Calculated properties

crystal & system & functional & remark & mean nearest-neighbor distance of Mo [Å] & displacement of Mo from the lattice site [Å] & magnetic moment per dopant [μB] & mean nearest-neighbor distance of the replaced atom in the undoped host [Å] & mean linear lattice strain if the cell were freed [%] & linear lattice strain per dopant density [Å³] \\
\hline
molybdenum-doped In$_2$O$_3$ (Ia-3) containing 9.5×10²⁰ cm⁻³ of substitutional Mo_In (3.12% of that sublattice) & periodic array of neutral dopants, site beside 6 O, at the undoped r2SCAN lattice, site symmetry -3 & DFT (r2SCAN) & not checked against measurements; another form is close in energy, and other methods may prefer it & 2.124 & 0.00 & 2.83 & 2.183 & -0.045 & -0.48 \\